First-principles data

tetragonal Ti₃GaC (100) (P4/mbm), film thickness 11.6 Å by r2SCAN meta-GGA → average nearest-neighbor distance 2.185 Å, slab thickness between the outermost nuclei 10.84 Å, minimum distance between any two atoms 1.947 Å
orthorhombic WSnS₄ (Pmmn), free-standing 2D crystal, layer count 4 by rVV10 → N(E) within ~0.2 eV of E_F 0.372 states/eV per atom
tetragonal RuRh₂NiAl₄ (110) (P4mm), film thickness 10.5 Å by r²SCAN+rVV10 → surface energy γ 2.37 J/m²
MgZr9In2 (P4/mmm), neutral H interstitial, 24-atom cell, from the pure elements by SOGGA11 (remark: doubtful: it includes the strain energy of another functional's geometry) → ΔE_f -0.62 eV
Hg2STe (Fdd2) by Stillinger-Weber (force field) → atomic volume 29.1 Å³ per atom
hexagonal Ca₆CuPdGa₆Sn₄ (P6̄2m) by rMS-RPBEl (remark: doubtful: it includes the strain energy of another functional's geometry) → enthalpy of formation -0.50 eV atom⁻¹
orthorhombic CrMoAg₆S₈ (Amm2) by r2SCAN meta-GGA (remark: doubtful: it includes the strain energy of another functional's geometry) → enthalpy of formation -0.33 eV atom⁻¹
tetragonal MnCo₄ (101) (I4/m), film thickness 8.7 Å by optPBE-vdW → net spin moment 1.97 μB/atom